Simulation summary

| formula | symmetry | case | theory | remark | surface energy σ [J/m^2] | measured |
|---|---|---|---|---|---|---|
| monoclinic Ir₂O₆Sr(111) surface | C2/m | - | DFT-r2SCAN | - | 0.91 | - |
| rhombohedral O₈PbSn₃(0001) surface | R-3 | - | r2SCAN+rVV10 | - | 1.51 | - |
| Ca3Mg6Si5 | P63/m | (10-12) surface | DFT-r2SCAN | - | 0.98 | - |
| Ca2SnC6O6N6 | R-3 | (01-15) surface | DFT-r2SCAN | - | 0.16 | - |
| majindeite (Mg₂Mo₃O₈) | - | (10-12)-oriented surface | DFT-r2SCAN | may be polar | 1.51 | - |
| Si6O9N2 | R-3c | (10-14) surface | r2SCAN+rVV10 | may be polar | 2.20 | - |
| hexagonal C40 titanium disilicide(10-11) surface | - | - | DFT-r2SCAN | - | 1.60 | - |
| rhombohedral Ge₆Rb₆Tl₆Zn(10-11) surface | R-3 | - | DFT-PBEsol | perhaps lowered by a distortion | 0.18 | - |
| orthorhombic AsCsSe₄Sr(310) surface | P2₁2₁2₁ | - | r2SCAN+rVV10 | - | 0.29 | - |
| trigonal Bi₂O₆Sr(10-12) surface | P-31m | - | r2SCAN+rVV10 | - | 1.19 | - |
| cubic PRuV(210) surface | F-43m | - | DFT-r2SCAN | - | 2.26 | - |
| orthorhombic CH₂BN(010) surface | Pmm2 | - | r2SCAN+rVV10 | - | 0.16 | - |
| GeNiZr half-Heusler(110) surface | - | spin polarization neglected | DFT-r2SCAN | - | 2.27 | - |
| tetragonal O₈SrTe₃(100) surface | P4₂/m | - | r2SCAN+rVV10 | may be polar | 1.00 | - |
| orthorhombic molybdenum disilicide(311) surface | Fddd | - | DFT-r2SCAN | - | 1.81 | - |
| monoclinic AlCsFeH₆(110) surface | C2/m | spin polarization neglected | r2SCAN+rVV10 | - | 0.29 | - |
| orthorhombic zinc monoantimonide(001) surface | Pbca | - | DFT-r2SCAN | - | 0.37 | - |
| hexagonal BBeZr(20-23) surface | P6₃/mmc | - | DFT-r2SCAN | - | 2.63 | - |
| cubic CoFe₂Rh(111) surface | Fm-3m | - | DFT-r2SCAN | - | 2.54 | - |
| face-centered cubic silver(100) surface | - | - | DFT-r2SCAN | - | 1.01 | Ag (Fm-3m): mean surface energy = 1.14 J/m² (crystal-vapour) |
| KVO3 | Pbcm | (120) surface | r2SCAN+rVV10 | - | 0.39 | - |
| Pt5HgZn4 | P4/m | (120) surface | DFT-r2SCAN | - | 1.44 | - |
| orthorhombic germanium dioxide(101) surface | Pbcn | - | DFT-r2SCAN | - | 1.46 | - |
| cubic Mg₈Pd₉Sn₈(331) surface | F-43m | - | DFT-r2SCAN | - | 1.01 | - |